First-principles data

formula  symmetry  case  theory  remark  result  measured
CrO₄Pb₂  No. 135  -  r²SCAN  -  magnetic moment per atom 0.29 μ_B/atom  -
LiO₂Ti  No. 141  -  r²SCAN  -  crystallographic density Dx 4.18 g/cm³; energy relative to the most stable decomposition products -18 meV/atom; cohesive energy 5.86 eV/atom; electronic density of states at the Fermi level N(EF) 0.26 per eV per atom  LiO2Ti (Fm-3m): density 3.8 g/cm³ (powder, cubic, disordered Li and Ti)
Al₃BC₃  No. 161  -  HSE06 with spin-orbit coupling  -  theoretical band gap 1.86 eV  -
ordered BaGe₁.₅Si₀.₅O₅  No. 7  -  HSE  -  volume per atom 16.4 Å³/atom  -
CsCl-type CuY  -  -  r²SCAN  -  shear modulus G 38 GPa; elastic modulus (E) 97 GPa  -
Mo₂P  No. 11  (10-1) slab  r²SCAN  -  E_surf 2.41 J m-2  -
C₆GeSi₅  No. 157  -  r²SCAN+rVV10  -  volume per atom 10.6 Å³/atom  -
Ba₃CaIr₂O₉  No. 194  neutral point defect V_O, O-rich  r²SCAN  -  defect formation enthalpy ΔHf 2.97 eV  -
Li4Ba3SrP4  P-3m1  (10-12) surface, slab: large  the study of adsorption in HSE06 (starting from r²SCAN's structures)  on one of two sides that nearly tie  ΔE_ads(CO) at the HSE06 level -0.80 eV  -
CuIO₄Te₂  No. 29  -  r²SCAN+rVV10  -  shear modulus G 12 GPa; elastic modulus (E) 31 GPa  -
Be₈Ge₇P₁₆Pb  No. 81  (201) slab  r²SCAN  may be polar  E_surf 1.18 J m-2  -
Hf5O2N5  C2/m  -  r²SCAN  -  magnetic moment per atom 0.00 μ_B/atom  -
BeGa₂O₄  No. 227  neutral point defect V_O, O-rich  r²SCAN  -  defect formation enthalpy ΔHf 5.20 eV  -
Se₂Sn  No. 12  -  r²SCAN+rVV10  -  crystallographic density Dx 5.59 g/cm³; cohesive energy 3.31 eV/atom; electronic density of states at the Fermi level N(EF) 0.261 per eV per atom  Se2Sn (P-3m1): cohesive energy 3.03 eV per atom (heats of formation); Se2Sn (trigonal, P-3m1): density 6.01 g/cm³
Mn3V3O8  P1  -  r²SCAN  the magnetic order is undecided  magnetic moment per atom 0.00 μ_B/atom  -
F₃GaRb  No. 225  -  r²SCAN  -  crystallographic density Dx 4.22 g/cm³; cohesive energy 3.99 eV/atom  -
Al₈P₆Te₃  No. 156  (21-30) slab  r²SCAN  -  E_surf 0.71 J m-2  -
FeGe₂Sc₂  No. 12  (20-1) slab  r²SCAN  -  electron work function 3.24 eV  -
HgK₂Se  No. 225  -  r²SCAN+rVV10  -  magnetic moment per atom 0.00 μ_B/atom  -
BiO₃Rh  No. 63  -  r²SCAN  -  formation enthalpy -1.10 eV/atom  -
Al₂Cu₆Ga₄Hf  No. 71  (101) slab  r²SCAN  -  ΔE_ads of undissociated NH₃ at the r²SCAN level -1.37 eV  -
Cs2VSbSeS4  Pnma  (011) surface, slab: large  the study of adsorption in HSE06+D4 (starting from r²SCAN+rVV10's structures)  -  energy change on hydrogen adsorption using the HSE06 hybrid functional with Grimme's D4 dispersion -0.12 eV  -
CFeO₆RbSe  No. 146  -  r²SCAN+U+rVV10  -  K0 47 GPa  -
BaLi₂Se₄Ti  No. 121  (100) slab  r²SCAN+rVV10  -  VBM depth below vacuum 6.37 eV  -